tetragonal (P4mm) PbZr0.5Ti0.5O3(001) sandwiched between short-circuited Cr(001) electrodes, 16 cation planes thick, ending in (Zr,Ti)O2 below and PbO above, ordered alloy, bcc Cr strained to fit the film, abrupt single-domain model, polarized toward the top interface, planes counted from the interface that the polarization points away from; r²SCAN+rVV10 (remark: not checked against measurements); mean cation Bader charge in cation plane 13 2.45 e; mean cation Bader charge in cation plane 14 1.39 e; mean cation Bader charge in cation plane 15 2.44 e; mean cation Bader charge in cation plane 16 0.60 e